r2SCAN gives AlDyCaO4 [I4mm] a formation energy of -3.53 eV/atom. r2SCAN gives Sn9CdSb2O24 [P2] a calculated band gap of 1.56 eV. r2SCAN predicts that Co2LuB2C [I4/mmm] has a density of 8.71 g/cm³, an energy above competing phases of 26 meV/atom, a cohesive energy of 6.06 eV/atom and a states at Fermi level of 0.44 per eV per atom. r²SCAN+rVV10 predicts that Y2PBr2 [R-3m] has a net magnetic moment of 0.00 μB/atom.